| Compound | Space group | Theory | Result |
|---|---|---|---|
| tetragonal Sc<sub>2</sub>MgRh | P4/mmm | r2SCAN meta-GGA | average net Bader charge per Sc atom 1.35 e; average net Bader charge per Mg atom -0.17 e; average net Bader charge per Rh atom -2.53 e |
| orthorhombic Rb<sub>2</sub>KGeBr<sub>5</sub> | Cmc2<sub>1</sub> | r²SCAN+rVV10 | average net Bader charge per Rb atom 0.85 e; average net Bader charge per K atom 0.84 e; average net Bader charge per Ge atom 0.98 e; average net Bader charge per Br atom -0.70 e |
| tetragonal Pt<sub>2</sub>ZnAl | I4/mmm | r2SCAN meta-GGA | average net Bader charge per Pt atom -1.36 e; average net Bader charge per Zn atom 0.59 e; average net Bader charge per Al atom 2.13 e |
| hexagonal Zr<sub>3</sub>PtAu<sub>2</sub>Al<sub>3</sub> | P-62m | r2SCAN meta-GGA | average net Bader charge per Zr atom 1.69 e; average net Bader charge per Pt atom -3.84 e; average net Bader charge per Au atom -2.96 e; average net Bader charge per Al atom 1.56 e |
| monoclinic C<sub>10</sub>H<sub>9</sub>NO | P2<sub>1</sub> | r²SCAN+rVV10 | average net Bader charge per C atom 0.18 e; average net Bader charge per H atom 0.08 e; average net Bader charge per O atom -1.19 e; average net Bader charge per N atom -1.33 e |
| Ta10Nb | C2/m | r2SCAN meta-GGA | average net Bader charge per Ta atom -0.01 e; average net Bader charge per Nb atom 0.12 e |
| monoclinic La<sub>11</sub>Co<sub>4</sub>In<sub>9</sub> | P2/m | r2SCAN meta-GGA | average net Bader charge per La atom 1.18 e; average net Bader charge per Co atom -0.99 e; average net Bader charge per In atom -1.01 e |
| rhombohedral ordered Hg<sub>0.2</sub>Cd<sub>0.8</sub>F<sub>2</sub> | R-3m | r2SCAN meta-GGA | average net Bader charge per Hg atom 1.38 e; average net Bader charge per Cd atom 1.54 e; average net Bader charge per F atom -0.75 e |
| BaSr3Bi2O | I4mm | r²SCAN+rVV10 | average net Bader charge per Ba atom 1.27 e; average net Bader charge per Sr atom 1.40 e; average net Bader charge per Bi atom -1.97 e; average net Bader charge per O atom -1.55 e |
| tetragonal Sc<sub>4</sub>ZrGa<sub>5</sub> | P4/mmm | r2SCAN meta-GGA | average net Bader charge per Sc atom 1.33 e; average net Bader charge per Zr atom 1.00 e; average net Bader charge per Ga atom -1.26 e |
| Pd3Cu2As | Cmmm | r2SCAN meta-GGA | average net Bader charge per Pd atom -0.20 e; average net Bader charge per Cu atom 0.25 e; average net Bader charge per As atom 0.11 e |
| orthorhombic CaInBi | Pnma | r²SCAN+rVV10 | average net Bader charge per Ca atom 1.39 e; average net Bader charge per In atom -0.06 e; average net Bader charge per Bi atom -1.33 e |